Q: What does DFT-r2SCAN give for an In atom (neighbours O at 2.11, 2.14, 2.16, 2.17, 2.25 and 2.30 Å; nearest metal Zn at 3.06 Å; 2.96 Å from the defect) at interstitial H (charge 0; as H on metal; nearest metals Zn at 1.8 Å, In at 2.7 Å, In at 3.0 Å, Zn at 3.4 Å and Zn at 3.5 Å) in amorphous InGaZnO4 of low density (5.24 g/cm³) (remark: a learned potential made the glass; this method's Ga and In couplings were 30 to 70% too small in two measured radicals; the isotropic part lacks core polarization; this form is never the stable one in HSE06)?
A: The isotropic hyperfine constant A_iso of ¹¹⁵In is -32.6 MHz, the A_min(¹¹⁵In) (hyperfine principal value of smallest magnitude) is -31.3 MHz, the principal hyperfine parameter Aii of ¹¹⁵In (second largest in magnitude) is -32.3 MHz and the largest-magnitude eigenvalue of the In-115 hyperfine matrix is -34.3 MHz.